DFT results

amorphous La57Si33Al10 oxide; DFT-r2SCAN (remark: a learned potential made the glass); DC dielectric constant: 15.9
Si$_{0.75}$Zr$_{0.25}$O$_{1.797}$N$_{0.135}$ glass; DFT-r2SCAN (remark: a learned potential made the glass); DC dielectric constant: 7.03
(ZrO$_{2}$)$_{0.611}$(Al$_{2}$O$_{3}$)$_{0.257}$(Ta$_{2}$O$_{5}$)$_{0.132}$ glass; r2SCAN with HSE06's shift (remark: a learned potential made the glass); calculated E$_{g}$ (Tauc): 5.05 eV; index of refraction (n) for 633 nm light: 2.011
amorphous Ga46In35Zn19 oxide; DFT-r2SCAN (remark: a learned potential made the glass); DC dielectric constant: 14.0
amorphous Ta74Si15Zr11 oxide; DFT-r2SCAN (remark: a learned potential made the glass); DC dielectric constant: 15.2
ZnO–In$_{2}$O$_{3}$–SnO$_{2}$ glass (67.1 mol% ZnO, 24.2 mol% In$_{2}$O$_{3}$, 8.7 mol% SnO$_{2}$); r2SCAN+rVV10 (remark: a learned potential made the glass); ρ: 6.236 g/cm^3; tensile modulus: 100 GPa; average cation coordination number: 4.81; average bond distance: 2.068 Å; energy of formation: -1.65 eV per atom
(HfO$_{2}$)$_{0.795}$(Al$_{2}$O$_{3}$)$_{0.136}$(SrO)$_{0.068}$ glass; r2SCAN with HSE06's shift (remark: a learned potential made the glass); calculated E$_{g}$ (Tauc): 5.69 eV; index of refraction (n) for 633 nm light: 1.993
(SiO$_{2}$)$_{0.696}$(CaO)$_{0.217}$(Y$_{2}$O$_{3}$)$_{0.087}$ glass; r2SCAN+rVV10 (remark: a learned potential made the glass); ρ: 3.014 g/cm^3; tensile modulus: 68.4 GPa; average cation coordination number: 4.73; average bond distance: 1.955 Å; energy of formation: -3.20 eV per atom
La$_{0.54}$Y$_{0.36}$Sr$_{0.1}$O$_{0.74}$N$_{0.473}$ glass; DFT-r2SCAN (remark: a learned potential made the glass); DC dielectric constant: 26.2
amorphous Hf92Sc8 oxide; r2SCAN+rVV10 (remark: a learned potential made the glass); ρ: 9.237 g/cm^3; tensile modulus: 147 GPa; average cation coordination number: 6.43; average bond distance: 2.106 Å; energy of formation: -3.74 eV per atom
Ge$_{5}$Si$_{28}$Te$_{21}$Se$_{46}$ glass (at.%); r2SCAN with HSE06's shift (remark: a learned potential made the glass); index of refraction (n) for 1550 nm light: 2.413
amorphous Ti55La26Te19 oxide; r2SCAN+rVV10 (remark: a learned potential made the glass); ρ: 5.035 g/cm^3; tensile modulus: 89.6 GPa; average cation coordination number: 5.85; average bond distance: 2.150 Å; energy of formation: -3.04 eV per atom